Computed values

We ran r2SCAN+rVV10 with HSE06 band edges on cubic BaO(100) covered by cubic MgAl2O4(100) and found that its E_v(MgAl2O4) - E_v(BaO) is -2.02 eV and its E_c(MgAl2O4) - E_c(BaO) is 2.02 eV.

When a rhombohedral PtCoO2(0001)/tetragonal CuInSe2(110) stack is calculated with r2SCAN+rVV10 (remark: this method failed a lab check: work of separation), the work of separation per unit area is 2.78 J m⁻².

We ran HSE06 + spin-orbit coupling on Si0.1875Ge0.8125/Si0.15625Ge0.84375 on Si(001) and found that its E_c(Si0.15625Ge0.84375) - E_c(Si0.1875Ge0.8125) is 0.0155 eV, its E_v(Si0.1875Ge0.8125) - E_v(Si0.15625Ge0.84375) is -0.0342 eV, its calculated bandgap of Si0.1875Ge0.8125 is 0.571 eV and its calculated bandgap of Si0.15625Ge0.84375 is 0.552 eV.

We ran r2SCAN+rVV10 on a cubic FeCo(110)/orthorhombic Ag2SO4(011) stack and found that its minimum distance across the interface d_min is 2.01 Å and its interfacial dipole energy is 0.200 eV.

We ran r2SCAN+rVV10 on Pm-3m NbRh3(111) on P63/mmc Nb2GaC(0001) and found that its work of separation per unit area is 5.40 J m⁻², its minimum distance across the interface d_min is 2.49 Å and its contact potential difference Φ(NbRh3) − Φ(Nb2GaC) is 0.328 eV.

We ran r2SCAN+rVV10 on a tetragonal CuMnAs(001)/orthorhombic Sb2S3(100) stack and found that its minimum distance across the interface d_min is 2.26 Å and its interfacial dipole energy is -0.279 eV.

When bilayer Ta3SeI7 is calculated with r2SCAN+rVV10 (remark: this method failed a lab check: normal stiffness), the normal stiffness is 51.0 GPa/nm.

We ran r2SCAN+rVV10 with HSE06 band edges on P63/mmc Sc2O2S(0001) on Fm-3m Be2C(111) and found that its E_v(Sc2O2S) - E_v(Be2C) is -2.54 eV and its E_c(Sc2O2S) - E_c(Be2C) is -1.20 eV.